{"compound": "missing O atom with 2 H atoms added, near the boundary of amorphous HfO2 on amorphous In2O3", "system": "6.5 Å from interface 1 on the amorphous In2O3 side", "method": "hybrid DFT (HSE06)", "remark": "one site in one model; a lower structure may be missing; the passivant doesn't stay bonded at the defect; a nearby site is lower; a lower state of another sort isn't counted; includes a wider rearrangement of the stack; an unsure charge correction; not checked against measurements", "energy change on passivation, atoms exchanged with H2 molecules, Fermi level at midgap of amorphous In2O3 (negative if exothermic) [eV]": -5.32}
{"compound": "an O vacancy with added H near the interface of amorphous Al2O3 on amorphous InGaZnO4", "system": "2.5 Å into the amorphous InGaZnO4 from interface 2", "method": "HISS", "remark": "one site in one model; a nearby site is lower; a lower state of another sort isn't counted; a lower structure may be missing; the passivant doesn't stay bonded at the defect; includes a wider rearrangement of the stack; its depth differs with its charge; not checked against measurements", "energy change on passivation, atoms exchanged with H2 molecules, Fermi level at midgap of amorphous InGaZnO4 (negative if exothermic) [eV]": -2.89}
{"compound": "Sn on Ga's site with added H near the interface of amorphous SiO2 on amorphous InGaZnO4", "system": "0.2 Å into the amorphous InGaZnO4 from interface 1", "method": "DFT (r2SCAN)", "remark": "one site in one model; not checked against measurements", "energy change on passivation, atoms exchanged with H2 molecules, Fermi level at midgap of amorphous InGaZnO4 (negative if exothermic) [eV]": -1.28}
{"compound": "Si dangling bond (backed by three O) with added H near the interface of SiO2 on Si(001) (model 3)", "system": "3.6 Å from interface 2 on the amorphous SiO2 side", "method": "HISS", "remark": "one site in one model; a lower structure may be missing; the same calculation in HSE06 missed its lab check", "E(products) − E(reactants) for passivation by atom exchange with molecular H2, with εF at silicon midgap [eV]": -2.04}
{"compound": "O vacancy with added 2 H near the interface of SiO2 on the polar faces of 4H-SiC", "system": "in a-SiO2 0.9 Å from interface 1, the Si-face 4H-SiC(0001)/a-SiO2 interface", "method": "HISS", "remark": "one site in one model; not checked against measurements", "passivation reaction energy Er w.r.t. H2 molecules, with the Fermi energy at the centre of the 4H-SiC band gap (negative values exothermic) [eV]": -0.33}
{"compound": "missing O atom with 2 H atoms added, near the boundary of amorphous HfO2 on amorphous InGaZn4O7", "system": "0.6 Å from interface 1 on the amorphous InGaZn4O7 side", "method": "DFT (r2SCAN)", "remark": "one site in one model; a nearby site is lower; a lower state of another sort isn't counted; includes a wider rearrangement of the stack; a lower structure may be missing; the passivant doesn't stay bonded at the defect; not checked against measurements", "energy change on passivation, atoms exchanged with H2 molecules, Fermi level at midgap of amorphous InGaZn4O7 (negative if exothermic) [eV]": -1.89}
{"compound": "O-deficient site (V_O) with added H close to the a-Al2O3/a-In3GaZn2O8 interface", "system": "5.2 Å from interface 1 on the amorphous Al2O3 side", "method": "HISS", "remark": "one site in one model; a nearby site is lower; a lower state of another sort isn't counted; a lower structure may be missing; the passivant doesn't stay bonded at the defect; includes a wider rearrangement of the stack; not checked against measurements", "energy change on passivation, atoms exchanged with H2 molecules, Fermi level at midgap of amorphous In3GaZn2O8 (negative if exothermic) [eV]": -2.51}